formula, symmetry, functional, softest optical mode frequency at q = 0 (negative if unstable) [cm⁻¹]
Ba2Cd2Au4ZnAg, C222, DFT-PBEsol, 27.57